Calculated properties

With r2SCAN+rVV10, we obtain for RP Sr3Hf2O7 ((001) film at 0% biaxial strain, space group Cmc21, the ideal Ruddlesden-Popper cell's axes a ≤ b) (remark: this method missed its lab check; r2SCAN+rVV10 missed a lab check of how strain shifts anatase's soft mode) an ω_soft (E ∥ a) of 124 cm⁻¹, an ω_soft (E ∥ b) of 124 cm⁻¹, a frequency of the soft mode polarized along c of 151 cm⁻¹, a ratio of the soft-mode dielectric strength to the ionic permittivity along a of 0.17, a b-axis soft-mode contribution normalized to the b-axis ionic dielectric constant of 0.17 and a proportion of the ionic dielectric response along c arising from the soft phonon of 0.16.
With GGA-PBEsol, we obtain for TiO2:Ga,Li (rutile, 2 Ga_Ti + 2 Li_i in 8 f.u.) (minimum-energy configuration among those examined, no residual stress, sp. gr. C2, rutile parent-cell axes (a ≤ b)) (remark: the same calculation in r2SCAN+rVV10 missed its lab check; functionals give different forms of the rutile cell; undoped rutile TiO2 comes out much too soft) an ω_soft (E ∥ a) of 146 cm⁻¹, an ω_soft (E ∥ b) of 146 cm⁻¹, a frequency of the soft mode polarized along c of 148 cm⁻¹, a ratio of the soft-mode dielectric strength to the ionic permittivity along a of 0.13, a b-axis soft-mode contribution normalized to the b-axis ionic dielectric constant of 0.14 and a proportion of the ionic dielectric response along c arising from the soft phonon of 0.19.
Calculations on a (111) superlattice of perovskite SrTiO3 and BaTiO3 (2 and 2 cation planes in turn, stress-free, space group Cm, pseudocubic axes a ≤ b ≤ c) with GGA-PBEsol (remark: the same calculation in r2SCAN+rVV10 missed its lab check; the cell is polar, so this may be a frozen ferroelectric's response; omits the quantum motion that keeps real SrTiO3 non-polar) yield an ω_soft (E ∥ a) of 92 cm⁻¹, an ω_soft (E ∥ b) of 92 cm⁻¹, a frequency of the soft mode polarized along c of 100 cm⁻¹, a ratio of the soft-mode dielectric strength to the ionic permittivity along a of 0.20, a b-axis soft-mode contribution normalized to the b-axis ionic dielectric constant of 0.18 and a proportion of the ionic dielectric response along c arising from the soft phonon of 0.15.
Calculations on anatase TiO2 with 2 La for Ti and 1 Mo for Ti in 8 formula units (lowest arrangement found, stress-free, space group P1, the ideal anatase cell's axes a ≤ b) with r2SCAN+rVV10 (remark: this method missed its lab check; the anatase cell is probably only metastable; the anatase cell is partly reconstructed) yield an ω_soft (E ∥ a) of 133 cm⁻¹, an ω_soft (E ∥ b) of 495 cm⁻¹, a frequency of the soft mode polarized along c of 128 cm⁻¹, a ratio of the soft-mode dielectric strength to the ionic permittivity along a of 0.25, a b-axis soft-mode contribution normalized to the b-axis ionic dielectric constant of 0.11 and a proportion of the ionic dielectric response along c arising from the soft phonon of 0.16.